Calculated properties

| Compound | Symmetry | Case | Theory | Remark | Result |
|---|---|---|---|---|---|
| Cd3Zn2S4Te | R3m | - | DFT (r2SCAN) | - | calculated smallest direct gap 0.721 eV |
| PdSi2P3 | Imm2 | - | DFT-PBEsol | - | energy of formation -0.3 eV/atom |
| PbCd4Te4Se | Imm2 | - | hybrid DFT (HSE06) | - | calculated band gap 1.9 eV |
| Hf3ScN | Cmcm | - | PET-OMAD-S (machine-learned potential) | - | shear modulus (Hill average) 58.90 GPa; Young's modulus (Hill average) 149.0 GPa; highest zone-centre vibration of the computed cell 558.6 cm⁻¹; Poisson's ratio (Hill average) 0.265; longitudinal speed of sound in a polycrystal 4.083 km/s; transverse speed of sound in a polycrystal 2.309 km/s |
| Mn2RhGe | P4/mmm | - | PET-OMat-S (machine-learned potential) | - | elastic constant C44 87.48 GPa; Poisson's ratio (Hill average) 0.282; longitudinal speed of sound in a polycrystal 4.692 km/s; transverse speed of sound in a polycrystal 2.587 km/s; elastic Debye temperature 362.8 K |
| HgAlAsSe | R3m | - | DFT-PBEsol | doubtful: the gap is so narrow that the bands may be inverted | hole mass (harmonic mean over directions) 0.067 m_e |
| KRbAg2O4 | Amm2 | - | DFT (LDA) | doubtful: it includes the strain energy of another functional's geometry | energy of mixing from RbAgO2 and KAgO2 in the Cmcm structure 5.765 meV/atom |
| Pb4SnS3Se2 | Imm2 | -2% (100) biaxial strain | DFT (r2SCAN) | - | lattice constant a 4.321 Å; lattice constant b 5.917 Å; lattice constant c 20.89 Å; density 7.471 g/cm³; mean distance to the nearest neighbour 2.948 Å; shortest distance from Se to its first shell of neighbours 2.959 Å |
| GaAlS2Se | Cm | +2.4% uniaxial deformation along [010], cell otherwise fixed | DFT (r2SCAN) | - | energy relative to the unstrained cell 4.146 meV/atom; uniaxial stress, positive in tension 2.446 GPa |
| CaGa2SiP3N | Cm | - | DFT (r2SCAN) | - | energy of formation -0.6 eV/atom |
| SnSi6C | Pm | -1.5% (100) biaxial strain | hybrid DFT (HSE06) | - | calculated band gap 0.0 eV |
| SrCaPt2Ge6 | Amm2 | - | DFT (r2SCAN) | - | bulk modulus 91 GPa |
| SrMg2Sn2 | I4/mmm | - | DFT-PBEsol | - | density of states within about 0.2 eV of the Fermi level 0.418 states/eV per atom; elastic constant C11 35.00 GPa; elastic constant C12 35.92 GPa; elastic constant C13 34.84 GPa; elastic constant C33 47.73 GPa; elastic constant C44 0.84 GPa |
| GaAl2PAs2 | P3m1 | at 1 GPa | PBEsol+D3(BJ) | - | volume 22 Å³/atom |
| Li2CdSnTe3Se | Cm | - | hybrid DFT (HSE06) | - | mean distance from Te to its 4 nearest neighbours 2.775 Å; mean distance from Se to its 4 nearest neighbours 2.583 Å |
| Ag2Al2S3Se | C2 | - | MGGAC | - | calculated band gap 2.8 eV |